Calculated properties

Mo₃Se₃S₂Te (Cm, #8) was studied in HSE06+D3(BJ), where its calculated E_gap equals 1.1 eV. La₂IrO₅ (I4/m, #87) (+1.6% (100) biaxial strain, out-of-plane dimension fixed) was studied in optB88-vdW, where its DOS within ~0.4 eV of E_F equals 0.628 states/eV per atom. Within GGA-PBEsol, NiGeO₃ (R32, #155) (R32-ordered, unlike-pair fraction 88%) (remark: not the ground state; doubtful: the gap is so narrow that the bands may be crossed or inverted) is found to have a calculated E_gap of 0.1 eV. Within GGA-PBEsol, NbAlRu (Pmma, #51) is found to have an elastic Debye temperature θ_D of 417.1 K. Within LAK, Al₄B₂P₅Sb (P3m1, #156) (remark: doubtful) is found to have a DOS within ~0.4 eV of E_F of 0.104 states/eV per atom. CdHfN₂ (I4₁/amd, #141) was studied in DFT-LDA, where its direction-averaged hole mass m_h (harmonic mean) equals 0.584 m_e. HfSn₃O₈ (P2, #3) (at p = 6 GPa) was studied in r²SCAN, where its average volume per atom equals 12 Å^3/atom. Within GGA-PBEsol, SrAg2GeS3Se (P21) is found to have an average volume per atom of 23 Å^3/atom. TaPtS2Se2 (Cm) was studied in BEEF-vdW, where its DOS within ~0.2 eV of E_F equals 0.575 states/eV per atom. Within GGA-PBEsol, AgInTe2 (Pca21) is found to have an energy relative to the ordered Pna21 structure of 52.69 meV/atom. Ca₁₀SeSTe₈ (C222, #21) was studied in PET-OMat-S (machine-learned potential) (remark: doubtful: it relaxed to a cell whose proportions differ from the given one's by over 8%), where its lowest zone-center optical phonon frequency (negative if imaginary) equals -31.72 cm^-1. Si₆H₁₄O₅ (C2, #5) (at p = 3 GPa) was studied in r2SCAN+D3(BJ), where its conduction-band effective mass equals 1.03 m_e.